Within DFT (PBEsol), the (100) surface of CuAuSn in I4/mmm (8.1 Å film) is found to have a mean distance to the nearest neighbour of 2.626 Å, a distance between the film's outermost nuclei of 6.029 Å and a shortest distance between two atoms of 2.574 Å. A (010)-oriented surface of orthorhombic La2OS2 in Pnma (6.1 Å film) was studied in DFT (PBE), where its mean distance to the nearest neighbour equals 2.509 Å, its distance between the film's outermost nuclei equals 6.098 Å and its shortest distance between two atoms equals 2.130 Å. An isolated sheet of ordered CrI0.5Br2.5 was studied in DFT (PBEsol), where its mean distance to the nearest neighbour equals 2.503 Å, its height between the outermost atoms equals 3.034 Å, its lattice constant a equals 6.324 Å, its lattice constant b equals 11.16 Å, its mean distance from I to its 2 nearest neighbours equals 2.668 Å and its mean distance from Br to its 2 nearest neighbours equals 2.483 Å. Within r2SCAN meta-GGA, a (110)-oriented surface of γ-CuI in F-43m (14.8 Å film) is found to have a mean distance to the nearest neighbour of 2.567 Å, a distance between the film's outermost nuclei of 13.08 Å and a shortest distance between two atoms of 2.526 Å. Within r2SCAN meta-GGA, a (010)-oriented surface of monoclinic TiZrHf2N4 in C2/m (6.3 Å film) is found to have a mean distance to the nearest neighbour of 2.073 Å, a distance between the film's outermost nuclei of 4.963 Å and a shortest distance between two atoms of 1.990 Å. An isolated sheet of Pt2ZrHfSe8 was studied in DFT (PBE), where its mean distance to the nearest neighbour equals 2.573 Å, its height between the outermost atoms equals 3.331 Å, its lattice constant a equals 6.489 Å, its lattice constant b equals 7.224 Å, its mean distance from Zr to its 6 nearest neighbours equals 2.694 Å and its mean distance from Hf to its 6 nearest neighbours equals 2.677 Å. Within PBE+D3(BJ), a sheet of MoSeTe in Cm (2 layers) is found to have a mean distance to the nearest neighbour of 2.592 Å, a height between the outermost atoms of 10.23 Å and a mean spacing of the layers of 6.561 Å. A (110)-oriented surface of FeSi-type AlPt (10.3 Å film) was studied in DFT (PBEsol), where its mean distance to the nearest neighbour equals 2.529 Å, its distance between the film's outermost nuclei equals 9.530 Å and its shortest distance between two atoms equals 2.502 Å. A (100) thin film of WTa (about 11 Å thick, with Ti for the outermost Ta) was studied in DFT-LDA, where its mean distance to the nearest neighbour equals 2.674 Å, its height between the outermost atoms equals 9.391 Å and its distance from a replaced site to the nearest atom of the rest of the film equals 2.676 Å. Within DFT (PBEsol), a (10-10)-oriented surface of rhombohedral VZrC2 in R-3m (3.6 Å film) is found to have a mean distance to the nearest neighbour of 2.050 Å, a distance between the film's outermost nuclei of 2.471 Å and a shortest distance between two atoms of 1.947 Å. Within DFT (PBEsol), the (11-20) surface of PbSiGe2 in R3m (6.3 Å film) is found to have a mean distance to the nearest neighbour of 2.528 Å, a distance between the film's outermost nuclei of 5.100 Å and a shortest distance between two atoms of 2.425 Å. A (100) film of SiO2 (about 10 Å thick, with S for the outermost O) was studied in DFT (PBEsol), where its mean distance to the nearest neighbour equals 1.811 Å, its height between the outermost atoms equals 11.25 Å and its distance from a replaced site to the nearest atom of the rest of the film equals 2.065 Å. Within DFT (PBEsol), a (110)-oriented surface of B1 InN (9.8 Å film) is found to have a mean distance to the nearest neighbour of 2.246 Å, a distance between the film's outermost nuclei of 8.143 Å and a shortest distance between two atoms of 2.190 Å. Within DFT (PBEsol), a (11-20)-oriented surface of rhombohedral ordered Sn0.5Si0.5C in R3m (5.0 Å film) is found to have a mean distance to the nearest neighbour of 1.841 Å, a distance between the film's outermost nuclei of 3.664 Å and a shortest distance between two atoms of 1.597 Å. Within DFT (PBEsol), a (010)-oriented surface of orthorhombic FeMoP in Pnma (5.5 Å film) (remark: doubtful) is found to have a mean distance to the nearest neighbour of 2.269 Å, a distance between the film's outermost nuclei of 3.989 Å and a shortest distance between two atoms of 2.172 Å. Within DFT (PBE), a (110)-oriented surface of tetragonal YScN2 in P4/mmm (9.5 Å film) is found to have a mean distance to the nearest neighbour of 2.251 Å, a distance between the film's outermost nuclei of 7.198 Å and a shortest distance between two atoms of 2.134 Å.